pristine Ta(110), surface Ta atom (bonded to H and 10 Ta, and to 2 Si of the adsorbate; 0.1 Å above the adsorbate-free surface's top heavy atom) beside reacted Si2H6 (split into H2Si2 (on Ta) and 4 × H (on Ta)), coverage 0.81 per nm² | PBEsol ΔSCF on r²SCAN+rVV10 geometries (remark: its lab check passed, but had no case like this; other products may be lower) | Ta 4f7/2 core-level binding energy relative to E$_{F}$ (calibrated against one experimental peak): 21.91 eV | Ta 4f7/2 binding energy shift relative to the substrate peak: 0.34 eV
TaN(100) (cubic, clean, distorted), surface Ta atom (bonded to 5 N, and to O of the adsorbate; 0.4 Å below the adsorbate-free surface's top heavy atom; one of 2 alike) beside intact adsorbed O3, coverage 0.65 per nm² | r²SCAN ΔSCF on r²SCAN+rVV10 geometries (remark: its lab check passed, but had no case like this; the thin slab distorts; the surface is metastable, as it has a lower form; the slab is probably too thin, so it may be 0.4 eV off; its calibration, in a metal, may not carry over; at best metastable, as a reacted form is lower) | Ta 4f7/2 core-level binding energy relative to E$_{F}$ (calibrated against one experimental peak): 24.00 eV